[DFT-PBEsol] Sn4Te3Se [R3m]: compression modulus = 39 GPa
[GFN1-xTB (tight binding)] trigonal In₃AlGa₂N₆ [P31m, trigonal]: cell volume per atom = 14.9 Å³/atom
[PET-MAD-S 1.6 (machine-learned potential)] tetragonal Cs₂SnGeCl₆ [P4/mmm, tetragonal]: modulus of rigidity (Hill average) = 12.71 GPa, VRH Young's modulus = 32.84 GPa, C11 = 54.13 GPa, C12 = 12.16 GPa, C13 = 11.64 GPa, C33 = 57.73 GPa
[DFT-PBE] MnPtNi2 [C2/m]: mean distance d_avg of the 12 nearest atoms from the Mn site = 2.628 Å
[PET-OMat-S (machine-learned potential)] CaMgFe4O8 [R3m]: lowest Γ-point phonon frequency excluding acoustic modes (imaginary reported as negative) = 119.3 cm^-1
[PBE+D3(BJ)] tetragonal Ca₂CdSnCl₈ [P4mm, tetragonal], 4.5 GPa: ΔV/V_0 = -11.95 %
[rev-vdW-DF2] rhombohedral ReSSe [R3m, rhombohedral]: heat of formation = -0.25 eV per atom
[DFT-PBEsol] Co2NiPt [I4/mmm]: cell volume per atom = 11.7 Å³/atom
[DFT-PBE] tetragonal ordered Sc₀.₅In₀.₅N [P4/mmm, tetragonal] (remark: doubtful): m_h* (harmonic average over directions) = 0.530 m0
[DFT-PBE] Ta3Fe2NiC [Fd-3m]: a-axis lattice constant = 11.33 Å
[SevenNet-l3i5 (machine-learned potential)] orthorhombic Mo₃Co [Cmmm, orthorhombic]: heat of formation = 0.05 eV per atom
[DFT-PBEsol] tetragonal CoFeN₂ [P4̄m2, tetragonal], (001) in-plane biaxial strain of +2.4%: N(E) within ~0.2 eV of E_F = 0.676 states/eV per atom, ⟨v_F⟩ = 3.336 10⁵ m/s, E_strained − E_unstrained = 9.350 meV/atom, mean in-plane stress (negative in compression) = 6.554 GPa
[GFN1-xTB (tight binding)] trigonal ordered Si₀.₅Ge₀.₅ [P3m1, trigonal], 4 GPa: lowest Γ-point phonon frequency excluding acoustic modes (imaginary reported as negative) = 41.65 cm^-1
[DFT (r2SCAN)] hexagonal Ca₃SeTe₂ [P6̄m2, hexagonal]: electron band mass = 0.51 m0
[DFT-PBEsol] trigonal YGaN₂ [P3m1, trigonal]: crystal density = 5.300 g/cm3, mean nearest-neighbour (NN) spacing = 2.020 Å, a-axis lattice constant = 3.520 Å, lattice constant c = 5.450 Å, mean distance d_avg of the 4 nearest atoms from the Y site = 2.195 Å
[DFT (LDA)] hexagonal Ti₆GaPb [P6̄m2, hexagonal] (remark: doubtful): N(E) within ~0.2 eV of E_F = 0.891 states/eV per atom